Q: What does r²SCAN+rVV10 give for Hg4Sn23 (110) (I-43m)?
A: The surface formation energy is 0.69 J m⁻².

Q: What does r²SCAN+rVV10 give for CsKIn2Sb8 (001) (C2)?
A: The surface formation energy is 0.27 J m⁻².

Q: What does DFT-r2SCAN give for the (10-14) surface of SrCu2Si (R-3m)?
A: The surface formation energy is 0.98 J m⁻².

Task: estimate the r²SCAN+U result for K3CuO3 (301) (P42/mnm) (remark: perhaps lowered by a distortion).
Answer: surface formation energy 0.53 J m⁻²

Q: What does DFT-r2SCAN give for CdCrTe2 (102) (I-42d)?
A: The surface formation energy is 0.32 J m⁻².

Q: What does DFT-r2SCAN give for Be2SnSiP4 (110) (I-4)?
A: The surface formation energy is 1.08 J m⁻².

Task: estimate the DFT-r2SCAN result for RhPt (0001) (R-3m).
Answer: surface formation energy 1.98 J m⁻²

Q: What does r²SCAN+U give for chromium orthoniobate (40-1) (C2/m)?
A: The surface formation energy is 1.08 J m⁻².